formula; space group; system; theory; remark; result
process Al(Me-amd)(C2H5)2_ad → Al(Me-amd)(C2H5)_ad + C2H5_ad on the Al/Sc-terminated Al3Sc(111) slab; -; Me-amd: N,N'-dimethylacetamidinate; optB88-vdW//rev-vdW-DF2; this method puts whole depositions too far uphill; reaction energy (each species adsorbed separately) -0.20 eV
dissociation of MoBr⁻ into Mo and Br⁻ in the gas phase; -; -; ωB97M-V//ωB97X-D3(BJ); not checked against measurements; dissociation energy at 0 K 1.22 eV
TiN (100), bare; -; "TiCl4 adsorbed on a full inhibitor layer of acetic acid (bound by AcOH → C2H3O2* + ½ H2; 5.6 per nm²), surface cell area 1.78 nm², p = 10 Pa"; transition-state theory on rev-vdW-DF2//r2SCAN+rVV10; "not checked against measurements; the adsorbed precursor is ionized, so this holds only at about one per cell; with estimated vibrations"; log10 of the equilibrium fractional coverage by the intact molecule, ignoring reactions (250 °C) -7.5
surface decomposition of MoO2Br* to MoO2* + Br* on the Si termination of Mo3Si(110); -; -; optB88-vdW//rev-vdW-DF2; the same calculation in rev-vdW-DF2 missed its lab check; activation barrier from the adsorbed reactant 0.75 eV
anatase-type TiO2 with a clean exposed (101) plane; -; ordered monolayer of the thiol C10H5F17S (R-SH → RS* + H*, R = 1H,1H,2H,2H-perfluorodecyl, H* on a surface anion), 3.45 molecules/nm², 2 per cell; optB88-vdW on rev-vdW-DF2 geometries; "this kind of calculation missed its lab check; such changes were mostly too negative; protons moved, so the layer isn't quite the equation's product"; change in work function on coating (the step in the vacuum level, with no band bending) 0.25 eV
bare NiAl(110); -; "F atom (bonded to C; one of 6 alike) of intact adsorbed hexafluoroacetylacetone (enol), coverage 1.08 per nm²"; PBEsol ΔSCF on r2SCAN+rVV10 geometries; not checked against measurements; core-level F 1s binding-energy shift (relative to F bonded to C in gaseous Hhfac, 1.34 Å from its heavy neighbour, after adding the adsorbate-free surface's work function) -2.18 eV
Nb3 S6 Sn1; P6_3/mcm; structure optimized with r2SCAN; r2SCAN + Boltzmann transport with a constant relaxation time; "this method missed its lab check on Hall coefficients for a constant mean free path; so anisotropic that a polycrystal's value can lie far from the mean; numerically unsure, as it hardly conducts in one direction"; "ordinary weak-field Hall coefficient at 295 K (negative if electron-like) (field along a) 7.02 ×10⁻¹⁰ m³/C; ordinary weak-field Hall coefficient at 295 K (negative if electron-like) (field along c) 14.0 ×10⁻¹⁰ m³/C; ordinary weak-field Hall coefficient at 295 K (negative if electron-like) (averaged over directions) 9.36 ×10⁻¹⁰ m³/C"
the aqueous cleavage of the Si-Si bond of SiF-Si under the dimer of a nine-atom cage cut from Si(100) and capped with H (a cluster model of silicon) by water; -; 3 further explicit waters, in pure water, direct path with no adduct; ωB97M-V/SMD//B3LYP-D4; "this method missed its lab check; the change with temperature is unreliable; a structure keeps a stray imaginary mode; the vibrations don't confirm a saddle; a lower path may exist"; "Gibbs energy barrier at 80 °C (largest rise from the reactants or any minimum reached first) 105.5 kJ/mol; log10 of the Eyring rate per bond in s⁻¹ (80 °C, in pure water) -2.7; Gibbs energy barrier at 160 °C (largest rise from the reactants or any minimum reached first) 119.7 kJ/mol; log10 of the Eyring rate per bond in s⁻¹ (160 °C, in pure water) -1.5"